{"compound": "hexagonal-diamond germanium", "space_group": "P63/mmc", "system": "(0001) face, 13.4 Å thick hydrogen-passivated film", "method": "rSCAN", "remark": "doubtful: it includes the strain energy of another functional's geometry", "surface energy referenced to the bulk and molecular H2 [J/m²]": 0.263}